First-principles data

According to HSE, TiW2VO8 (space group No. 8) has a calculated electronic band gap of 0.00 eV.

According to r²SCAN, a two-dimensional crystal of In5GaS6 (remark: doubtful) has an ionization energy of 6.65 eV.